## MoRu$_{2}$Ti [P4/mmm]
GGA-PBEsol results
density: 10.08 g/cm3
mean nearest-neighbour (NN) spacing: 2.618 Å
cell length a: 2.958 Å
c-axis lattice parameter: 6.513 Å
average of the 14 shortest interatomic distances from the Mo site: 2.866 Å

## NbMoSSe3 [P3m1], -0.5% biaxial strain in the (0001) plane
GFN1-xTB (tight binding) results
remark: doubtful: it relaxed to a cell whose proportions differ from the given one's by over 8%
density of states within about 0.2 eV of the Fermi energy: 0.772 states/eV per atom
strain energy per atom: 0.316 meV/atom
mean in-plane stress σ$_{∥}$ (positive = tensile): -0.674 GPa

## ordered Ge$_{0.5}$Si$_{0.5}$O$_{2}$ [I-4], -1% [001] uniaxial strain
PET-OMat-S (machine-learned potential) results
strain energy per atom: 0.296 meV/atom
σ (uniaxial, tension positive): -0.563 GPa

## LiPb2ReO6 [Fm-3m]
SevenNet-l3i5 (machine-learned potential) results
formation energy from the elements: -1.46 eV/atom

## AlCdScTe$_{4}$ [I-4]
SevenNet-l3i5 (machine-learned potential) results
formation energy from the elements: -0.66 eV/atom

## BrPW$_{4}$ [P4mm]
rev-vdW-DF2 results
formation energy from the elements: 0.10 eV/atom

## C$_{2}$NbZr [R-3m], +0.75% [0001] uniaxial strain
GGA-PBE results
calculated band gap E$_{g}$: 0.00 eV

## ordered In$_{0.5}$Ga$_{0.5}$S$_{0.5}$Te$_{0.5}$ [Pmn2$_{1}$], -3% [100] uniaxial strain
GGA-PBEsol results
strain energy per atom: 4.518 meV/atom
σ (uniaxial, tension positive): -1.895 GPa

## ordered Zr$_{0.5}$Ti$_{0.5}$SSe [P3m1], (0001) plane strained biaxially by -4.5%
MACE-MPA-0+D3(BJ) (machine-learned potential) results
volume: 20.2 Å3/atom

## AuIr$_{2}$Mn [Pmm2]
GGA-PBE results
remark: not the ground state
net spin moment: 0.78 μ_B/atom

## ordered Sb$_{2}$S$_{1.5}$Se$_{0.5}$Te, 2D slab, uniaxially strained in-plane by +2.4%, normal to a shortest lattice vector
GGA-PBEsol results
remark: doubtful
electron affinity (EA): 4.70 eV

## Fe3NiB4 [Pm], +0.8% biaxial strain in the (010) plane
GGA-PBE results
net spin moment: 0.33 μ_B/atom

## WC [R3m], -3.6% biaxial strain in the (0001) plane, other dimensions held
rev-vdW-DF2 results
density of states within about 0.2 eV of the Fermi energy: 0.368 states/eV per atom
⟨v$_{F}$⟩: 4.729 10⁵ m/s
strain energy per atom: 80.89 meV/atom
mean in-plane stress σ$_{∥}$ (positive = tensile): -37.44 GPa

## Ti2NTe [Pmm2], on the lattice of Hf2NTe
GGA-PBE results
net spin moment: 0.18 μ_B/atom

## ordered Mg$_{0.5}$Cd$_{0.5}$S$_{0.5}$Te$_{0.5}$ [R3m], (11-20) plane strained biaxially by +1%, remaining dimensions unchanged
revPBE results
calculated min. direct gap: 0.748 eV

## GaNbP [P-62m]
MACE-MPA-0 (machine-learned potential) results
B$_{0}$: 153 GPa

## ZrTa5C6 [P-3m1], -1% uniaxial strain along [11-20]
r²SCAN results
density of states within about 0.4 eV of the Fermi energy: 0.283 states/eV per atom
strain energy per atom: 1.864 meV/atom
σ (uniaxial, tension positive): -5.256 GPa

## Bi$_{2}$Cd [P6/mmm], in the TlBi$_{2}$ lattice
revTPSS results
density of states within about 0.2 eV of the Fermi energy: 0.578 states/eV per atom
⟨v$_{F}$⟩: 8.952 10⁵ m/s

## SSeSn [P-3m1]
PBE+D3(BJ) results
formation energy from the elements: -0.45 eV/atom

## Al$_{2}$InO$_{6}$Y [Cm]
MACE-MPA-0+D3(BJ) (machine-learned potential) results
volume: 12.5 Å3/atom

## AuHf [Pm-3m]
AM05 results
B$_{0}$: 166 GPa

## ordered Hf$_{0.5}$Zr$_{0.5}$O$_{2}$ [P2$_{1}$], (100) plane strained biaxially by -0.8%
GGA-PBE results
calculated min. direct gap: 3.768 eV

## Ag$_{2}$SrTe$_{4}$Zr [Cmm2]
AM05 results
calculated min. direct gap: 1.206 eV

## AsMg$_{3}$P [Pmm2]
DFT-LDA results
volume: 22.6 Å3/atom

## Al$_{5}$InSe$_{3}$Te$_{3}$, 2D slab, in-plane ε$_{xx}$ = ε$_{yy}$ = +4%
GGA-PBEsol results
remark: doubtful
VBM depth below vacuum: 5.30 eV

## Al$_{2}$BaHfO$_{6}$ [R32]
rSCAN results
remark: doubtful: it includes the strain energy of another functional's geometry
formation energy from the elements: -3.12 eV/atom

## HfNbSe$_{8}$Zr$_{2}$ [R3m], pressure: 4 GPa
GGA-PBEsol results
cell length a: 4.848 Å
c-axis lattice parameter: 34.76 Å
density: 7.646 g/cm3
mean nearest-neighbour (NN) spacing: 2.627 Å
average of the 8 shortest interatomic distances from the Nb site: 2.748 Å

## ordered Sc$_{0.4}$In$_{0.2}$Al$_{0.2}$Ga$_{0.2}$N [Cm]
HSE results
calculated min. direct gap: 3.184 eV

## ordered Hf$_{0.5}$Zr$_{0.5}$S$_{2}$, 2D slab, in-plane ε$_{xx}$ = ε$_{yy}$ = +3%
WC results
calculated band gap E$_{g}$: 1.47 eV

## spinel cobalt rhodium oxide, (001) plane strained biaxially by -1%
GGA-PBEsol results
remark: doubtful: the gap is so narrow that the bands may be inverted
hole conductivity effective mass (directional harmonic mean): 0.818 m_e

## tungsten dinitride (WN$_{2}$) [P-6m2], +1% [1-100] uniaxial strain
GGA-PBEsol results
cell length a: 2.916 Å
c-axis lattice parameter: 3.883 Å
density: 12.38 g/cm3
mean nearest-neighbour (NN) spacing: 1.634 Å
distance from nitrogen to the closest atom in its first coordination shell: 1.411 Å
distance from N to its farthest first-shell neighbor: 1.411 Å
experiment: unstrained WN2 (phase not stated): density 7.7 g/cm³ (298 K)

## Sc2InN3 [Immm], -3.6% uniaxial strain along [100]
GGA-PBE results
lowest zone-centre optic mode frequency (negative when imaginary): 139.4 cm-1
mean high-frequency relative permittivity: 9.459
long-wavelength refractive index n$_{∞}$ averaged over polarisation directions: 3.075